Computed values

r²SCAN+rVV10 predicts that Ca5Sb3 (space group P63/mcm) has a highest mode slope of 8.0 cm-1/GPa, a highest mode Gruneisen parameter of 1.23, a least Gruneisen parameter of modes from 50 cm-1 of 0.5 and a bulk modulus of 39 GPa.